{"compound": "Ge3Sb2Se2STe3", "space_group": "Cm", "method": "DFT-LDA", "remark": "doubtful: it includes the strain energy of another functional's geometry", "formation energy [eV/atom]": -0.08}
{"compound": "CuAgGa2Se4", "space_group": "I-4", "method": "DFT (PBEsol)", "remark": "doubtful: the gap is so narrow that the bands may be crossed or inverted", "calculated band gap [eV]": 0.11}
{"compound": "Zr2HCl", "space_group": "P-4m2", "system": "point defect Ti_{Zr}, site fraction 1/16", "method": "DFT (PBE)", "lattice constant a [Å]": 3.205, "lattice constant c [Å]": 6.606, "mean distance from the doped site to its 2 nearest neighbours [Å]": 1.879, "change in volume per atom [%]": -0.959}
{"compound": "TiNiSi2 (001)", "space_group": "Pmmn", "system": "4.8 Å thick", "method": "RPBE", "surface energy [J/m2]": 1.02}